When Bi-doped 4H-SiC (P6₃mc, 0.781% of C sites substituted, 3.8×10²⁰ cm⁻³) (periodic array of neutral dopants, site beside 4 Si (hexagonal), at the undoped r2SCAN lattice, a competing form, moved to the site beside 4 Si (quasi-cubic), site symmetry 3m) is calculated with r2SCAN (remark: not checked against measurements), the total energy relative to the favored structure with 3m site symmetry is 0.03 eV, the avg. NN bond length at the Bi atom is 2.356 Å, the smallest first-neighbour distance around bismuth is 2.356 Å, the length of the longest bond between bismuth and its nearest neighbours is 2.357 Å, the displacement Δr of Bi relative to the host lattice site is 0.05 Å and the net magnetic moment per dopant is 0.24 μ_B.